Calculated properties

With scalar-relativistic LDA, we obtain for a pair of neutral Ar and Nb atoms in vacuum (lowest-energy state found, with respect to the isolated atoms) (remark: not checked against measurements) an interaction energy at a separation of 0.6 Å of 778.9 eV, an interaction energy at a separation of 0.7 Å of 481.8 eV, an interaction energy at a separation of 0.8 Å of 305.4 eV, an interaction energy at a separation of 0.9 Å of 193.4 eV, an interaction energy at a separation of 1 Å of 124.0 eV and an interaction energy at a separation of 1.1 Å of 82.52 eV.
Calculations on the reaction Mo(N(CH3)2)4(g) + 4 O2(g) → Mo(s) + 8 CO(g) + 12 H2(g) + 2 N2(g) with rev-vdW-DF2 (remark: this method missed its lab check, putting depositions too far uphill) yield a ΔE_elec of reaction of -3.22 eV, a reaction Gibbs energy at 200 °C with all gaseous species at partial pressures of 1 bar of -16.99 eV, a reaction Gibbs energy at 300 °C with all gaseous species at partial pressures of 1 bar of -19.27 eV and a reaction Gibbs energy at 400 °C with all gaseous species at partial pressures of 1 bar of -21.58 eV.
With r²SCAN, we obtain for a-In-Ga-Zn-O (In:Ga:Zn = 2:1:1) containing an Cl_i defect (at a site hosting a chloride anion at q = -1, Cl coordinated to two In (2.58 Å, 2.65 Å), EF = EC, ½Cl₂ reference) (remark: a learned potential made the glass; not checked against measurements; one site in one model) a defect formation energy E^f[X^q] for q = -1 of -1.80 eV.
With r2SCAN+rVV10, we obtain for Pca2₁ HfO₂ with 3.12% Ce on the cation sites (0 GPa, Hf₃₁CeO₆₄ quasirandom supercell, single configuration) a volume per cation of 33.35 Å3 and a mean polar shift of the anions from ideal fluorite positions of 0.284 Å.
Calculations on fluorinated m-HfO₂(-111) (18.3 F/nm²) with adsorbed CH₄ (molecularly adsorbed at 0.76 per nm²) with r2SCAN+rVV10 (remark: the surface is metastable, as it has a lower form) yield a shortest nonbonded H···Hf distance between adsorbate H and surface Hf of 3.34 Å and a largest change in d(C–H) from the free to the adsorbed molecule of 0.003 Å.
With RPBE//rev-vdW-DF2, we obtain for ring-opening reaction of cyclo[CCCH(O)CHCHCH]* to adsorbed CHCHCHCCCHO over Rh(211) (remark: not checked against measurements) a ΔE_rxn (species adsorbed separately) of -0.24 eV.
With r2SCAN ΔSCF, we obtain for C on Si's site next to interstitial N in diamond cubic Si (Fd-3m) (charge -1, atom: C with 4 Si at 1.94 to 2.02 Å, part of the defect) (remark: such values missed their lab check; one k-point can split like atoms by about 0.3 eV) a C 1s core-level binding energy shift relative to substitutional C on the Si site in charge state 0 of -0.74 eV, an initial-state component of the C 1s XPS chemical shift, referenced to carbon substituting for silicon in the 0 charge state of -0.82 eV and a C 1s XPS shift due to final-state effects (referenced to carbon substituting for silicon in the 0 charge state) of 0.08 eV.
With r²SCAN, we obtain for an H atom (neighbours Ga at 1.60 Å (which has 3 O), Zn at 1.85 Å (3 O); nearest O at 2.64 and 2.65 Å) at an O vacancy holding two H (charge +1; as one H on metal and a hydroxyl; the missing O was bonded to 2 Ga and 2 Zn; nearest metals Zn at 1.7 Å, Ga at 1.9 Å, Ga at 2.3 Å, Zn at 2.5 Å and Ga at 3.4 Å) in non-crystalline In–Ga–Zn oxide with [In]:[Ga]:[Zn] = 1:3:2 (remark: not checked against measurements; a learned potential made the glass; it may ionize in a larger cell; this form is never the stable one in HSE06) an isotropic hyperfine coupling a_iso(¹H) of 45.5 MHz, an A_min(¹H) (hyperfine principal value of smallest magnitude) of 37.4 MHz, a ¹H hyperfine coupling tensor principal component (intermediate in magnitude) of 38.5 MHz and an A_max(¹H) (hyperfine principal value of largest magnitude) of 60.5 MHz.
With B2GP-PLYP-D3(BJ)//ωB97X-D3(BJ), we obtain for the gas-phase dissociative ionization e⁻ + PH(NMe2) → PH + NMe2⁺ + 2 e⁻ (remark: not checked against measurements; a ground state's spin is unsure; the ion is taken intact, though it has a lower isomer) a thermodynamic energy threshold E_thr at 0 K of 11.72 eV.
Calculations on a cerium dopant on an yttrium site in C-type yttrium(III) oxide (Wyckoff 8a site, 6-fold coordinated by O, mean neighbour distance 2.28 Å) with r2SCAN with HSE06 band edges (remark: less sure for a partly filled d or f shell; the host's gap may be too narrow; not checked against measurements) yield a (+1/0) charge transition level above the VBM of 3.43 eV and a (+1/0) charge transition level below the CBM of 2.22 eV.
Calculations on CH₃CH(CH₂)CH₃(ads) on Al₃Sc(111), mixed Al–Sc termination (surface cell area 1.16 nm²) with rev-vdW-DF2 (remark: not checked against measurements; the surface itself rearranges; at best metastable in rev-vdW-DF2; a forced packing, past saturation; may be far too high, as forms that rebuild the surface were set aside) yield a mean energy of formation per adsorbate from CH₄(g) and H₂(g) at 6.9 per nm² of 3.52 eV.
Calculations on gaseous MnO(OH) (name: hydroxooxomanganese) with r2SCAN-D4//ωB97X-D3(BJ) (remark: not checked against measurements) yield a vertical IP of 9.48 eV, an adiabatic IP of 8.92 eV, a VEA of 1.77 eV, an EA (adiabatic) of 1.94 eV and a VDE (anion) of 2.08 eV.
With r2SCAN-D4/SMD//B3LYP-D4, we obtain for Si–O bond cleavage in Si(OH)₃-OSiH₃ (SiO₂ cluster model) by HO₂⁻ in aqueous solution with the anion's O–O bond left intact (with 3 extra explicit water molecules and 1 M etchant, via an associative route) (remark: this method missed its lab check) an overall free-energy barrier ΔG‡ (25 °C, largest climb from the reactants or any earlier minimum) of 64.0 kJ mol⁻¹ and a log10 of the Eyring rate constant per bond (s⁻¹) at 25 °C and 1 M etchant of 1.6.
With LDA, we obtain for lanthanum- and vanadium-doped TiO₂ anatase (1 La and 1 V in place of titanium in 8 formula units) (lowest-energy configuration found, relaxed at zero stress, space group Cm, ideal anatase axes a ≤ b, single domain, clamped, 0 K) (remark: the same calculation in r2SCAN+rVV10 missed its lab check; functionals disagree over twofold along one direction; functionals give different space groups; the cell is polar, so this may be a frozen ferroelectric's response) a lowest principal static dielectric constant of 21.4, a middle eigenvalue of the static dielectric tensor of 43.3 and a largest principal zero-frequency dielectric constant of 66.4.
Calculations on Si migration by the vacancy mechanism in TiAlN2 (I41/amd) (an ordered alloy, on N's site, paired with a vacancy of N) with r²SCAN (remark: this method missed its lab check) yield an activation energy of diffusion at a fixed vacancy concentration of 2.72 eV.
With ωB97M-V/SMD//B3LYP-D4, we obtain for the second intermediate in the aqueous cleavage of the Si-O bond of SiF3-OSiH3 (a cluster model of SiO2) by F⁻ (3 further explicit waters, etchant at 1 mol/L, associative path; at this point: adduct) a Si(central)–O(leaving) Wiberg index of 0.55, an intrinsic atomic orbital partial charge on the central silicon atom of 1.98 e and an intrinsic atomic orbital (IAO) charge of the departing oxygen of -1.02 e.
Calculations on a Zn atom (neighbours O at 1.94, 1.94 and 1.97 Å; nearest metal Ga at 2.62 Å; 5.56 Å from the defect) at an O vacancy holding one H (charge 0; as H on metal; the missing O was bonded to 2 Ga and 2 Zn; nearest metals Zn at 1.8 Å, Zn at 2.2 Å, Ga at 2.7 Å, Ga at 3.1 Å and Ga at 3.4 Å) in non-crystalline In–Ga–Zn oxide with [In]:[Ga]:[Zn] = 1:3:6 with LAK on r2SCAN geometries (remark: not checked against measurements; a learned potential made the glass; the isotropic part lacks core polarization; this form is never the stable one in HSE06) yield a contact hyperfine coupling to the Zn-67 nucleus of 114 MHz, a smallest-magnitude principal component of the zinc-67 hyperfine interaction of 102 MHz, a ⁶⁷Zn hyperfine tensor eigenvalue of second-largest magnitude of 111 MHz and a largest-magnitude principal component of the zinc-67 hyperfine interaction of 129 MHz.
Calculations on an H atom (neighbours Zn at 1.67 Å (which has 3 O), Zn at 1.70 Å (4 O); nearest O at 2.74 and 2.75 Å) at an O vacancy holding one H (charge +1; as H on metal; the missing O was bonded to 1 In and 2 Zn; nearest metals Zn at 1.8 Å, Zn at 1.9 Å, In at 2.8 Å, Zn at 2.8 Å and Zn at 3.3 Å) in non-crystalline In–Ga–Zn oxide with [In]:[Ga]:[Zn] = 1:1:2 with HSE06 on r2SCAN geometries (remark: such values missed their lab check, which had only other elements; a learned potential made the glass; the sign means little, as η is near 1) yield a quadrupolar coupling C_Q(²H) of -0.043 MHz and an EFG tensor asymmetry of 0.90.
Calculations on N≡C3 in place of •Si≡C3 near the {0001} 4H-SiC–SiO₂ interface (Si-face (0001) 4H-SiC under study at interface 1 with SiO₂, defect depth 0.8 Å in the 4H-SiC) with TASK (remark: one site in one model; one charge is only metastable; the same calculation in HSE06 missed its lab check) yield a Fermi level above the 4H-SiC VBM at which charge states +2 and +1 have equal formation energy of -0.47 eV and a Fermi level above the 4H-SiC VBM at which charge states -1 and -2 have equal formation energy of 2.98 eV.
With PBEsol ΔSCF on r2SCAN+rVV10 geometries, we obtain for a surface Ta atom (bonded to 5 N, and to Cl of the adsorbate; 0.6 Å below the adsorbate-free surface's top heavy atom; one of 4 alike) beside intact adsorbed HfCl4 on clean cubic TaN(100) in a distorted geometry (θ = 0.65 nm⁻²) (remark: its lab check passed, but had no case like this; the thin slab distorts; the surface is metastable, as it has a lower form; the slab is probably too thin, so it may be 0.4 eV off) a ΔBE(Ta 4f7/2) vs. the substrate peak of -0.21 eV.
With LAK on r2SCAN geometries, we obtain for SiGe (F-43m) with Ga on 0.926% of the Si sites (2.2×10²⁰ cm⁻³) (ordered alloy, periodic array of neutral dopants, at the undoped r2SCAN lattice, no spin-orbit coupling) (remark: not checked against measurements) a dopant scattering strength for holes 0.14 eV from the band edge at scattering vector 0.38 Å⁻¹, as rms matrix element times cell volume of 110 eV Å³.
Calculations on the gas-phase dissociative ionization e⁻ + Hdmap → CH3CH(CH2)OH + NMe2⁺ + 2 e⁻ (parent molecule: 1-dimethylamino-2-propanol) with PBE0-D3(BJ)//ωB97X-D3(BJ) (remark: a ground state's spin is unsure; the ion is taken intact, though it has a lower isomer) yield a thermodynamic energy threshold E_thr at 0 K of 11.97 eV.
Calculations on Au vacancy in AuAl (P21/m) (cell with β = 92°) with PBEsol + transition-state theory with r2SCAN vibrations (remark: the same calculation in r2SCAN missed its lab check on diffusion in compounds; a lower path may exist; the path runs obliquely to this direction) yield a log10 of the defect's own diffusion coefficient in cm²/s at 300 °C across (001) of -12.7.
Calculations on CHCHCHCHCHCHCCH(ads) → CHCHCHCHCCH(ads) + C₂H₂(ads) on Al-terminated theta-CuAl₂(001) with r2SCAN+rVV10//rev-vdW-DF2 (remark: not checked against measurements) yield a ΔE_rxn (species adsorbed separately) of -0.22 eV.
With a collision-limit estimate on PBE0-D3(BJ), we obtain for the gas-phase reaction Mo(NH2)4 → Mo(NH2)3 + NH2 (remark: not checked against measurements) an upper limit of log10 k∞ (k∞ in s⁻¹) at 200 °C of -11.4, an upper limit of log10 k∞ (k∞ in s⁻¹) at 300 °C of -5.9 and an upper limit of log10 k∞ (k∞ in s⁻¹) at 400 °C of -2.1.
With B3LYP-D4/C-PCM, we obtain for the first transition state in the aqueous cleavage of the Si-Si bond of SiF-Si under the dimer of a nine-atom cage cut from Si(100) and capped with H (a cluster model of silicon) by HF (3 further explicit waters, etchant at 1 mol/L, associative path; at this point: Si-F forms and H transfer) a Si(central)–Si(leaving) bond length of 2.351 Å, an imag. freq. (abs. value) of 131 cm^-1, a forming Si–F bond distance of 2.125 Å and a forming bond–leaving group bond angle of 83 °.
Calculations on an antimony dopant on a tantalum site in LiNbO3-type lithium metatantalate (optimal growth conditions for doping, Sb at -3.04 eV and Ta at -8.51 eV on a chemical-potential scale where the pure elements are 0) with r2SCAN with HSE06 band edges + a polaron self-interaction correction (remark: not checked against measurements) yield a formation energy E_f of the defect with charge +1 for a Fermi level at the top of the valence band of -0.85 eV.
Calculations on the etch step (*O)3Si(CH3) + HCl(g) → (*O)3SiCl + CH4(g) (HCl replacing CH3) on amorphous SiO2 with 4.1 Si-CH3 per nm² (at the Si that starts bonded to O at 1.61, O at 1.64, O at 1.66 and C at 1.84 Å, whose 1.84 Å bond breaks, 1.45 nm² cell) with r2SCAN+rVV10 (remark: not checked against measurements; may include the release of crowding strain; one patch of a glass that a learned potential made; one site of one small amorphous model) yield a ΣE(isolated products) − ΣE(isolated reactants) of -1.02 eV, an energy change on forming the adsorbed products from the separated reactants of -1.22 eV and a desorption energy of the gas-phase product of 0.20 eV.
Calculations on LaGeI (#164) (r2SCAN lattice parameters and atomic positions) with PBEsol + Boltzmann transport with a constant mean free path (remark: the same calculation in r2SCAN missed its lab check; without dispersion, so weakly bound layers or chains may lie too far apart; so anisotropic that a polycrystal's value can lie far from the mean; numerically unsure, as it hardly conducts in one direction) yield a 295 K ordinary Hall coeff. (low field, B along a, − for electrons, + for holes) of -26.1 ×10⁻¹⁰ m³/C, a weak-field ordinary Hall constant at 295 K for a c-axis field (positive if hole-like) of -16.2 ×10⁻¹⁰ m³/C and an orientation-averaged normal Hall coefficient at 295 K (low field, negative for n-type conduction) of -22.8 ×10⁻¹⁰ m³/C.
Calculations on an isolated pair of neutral Zn and Re atoms (lowest electronic state found, positive if the Re end is positive) with scalar-relativistic r2SCAN yield an electric dipole moment μ(r = 0.35 Å) of -0.64 D, an electric dipole moment μ(r = 0.4 Å) of 0.95 D, an electric dipole moment μ(r = 0.45 Å) of 2.12 D, an electric dipole moment μ(r = 0.5 Å) of 3.43 D, an electric dipole moment μ(r = 0.6 Å) of 4.57 D and an electric dipole moment μ(r = 0.7 Å) of 4.02 D.
Calculations on SiH2N(CH3)2 adsorbed on Si-terminated ZrSi2(021) (axes c < a < b) with rev-vdW-DF2 yield a Bader charge on the adsorbate (net) of -0.04 e, a Δφ on adsorption at 0.92 nm² per adsorbate of -0.63 eV and a maximum harmonic vibrational wavenumber of the adsorbate of 3009 cm^-1.
Calculations on CsCl-type HfOs with RPBE yield a unit-cell parameter a of 3.279 Å. As measured, HfOs (Pm-3m) has a = 3.239 Å (CsCl type).